Calculated properties

α-AgVO3 / DFT (PBEsol) / calculated electronic band gap 1.69 eV
AuTeCl7 (P-1) / hybrid DFT (HSE06) / calculated direct band gap 2.90 eV
perovskite KCuF3 (I4/mcm) / DFT (r2SCAN) / current spin polarization P (maximized over direction) 0.0 % / maximum altermagnetic spin splitting 0.00 eV / average altermagnetic (AM) splitting of opposite-spin bands 0.000 eV / energy of the lowest non-altermagnetic order relative to the lowest altermagnetic order -30.9 meV per magnetic atom
Na(ClO4)He4 (F-43m) / PBE0 / calculated direct band gap 9.03 eV / calculated density 1.35 g/cm3 / decomposition energy (negative if stable) 102 meV per atom